Computed values

r2SCAN predicts that Ca2V2O7 (space group #2) (+3% strain along [010], no Poisson relaxation) has a static dielectric constant of 14.8.